Simulation summary

UHSeS (R3m); r2SCAN+rVV10; electron DOS effective mass: 14 m_0; electron effective density of states (Nc) at 300 K: 1.2e+21 cm⁻³; energy difference from the first conduction band to the next with the same spin: 0.17 eV; separation between Ec↑ and Ec↓: 0.68 eV; valence-band hole effective mass: 5.2 m_0; mh* (DOS): 5.3 m_0
Pd2Cu3 (C2/m); r2SCAN; elastic stiffness constant C46: -7.1 GPa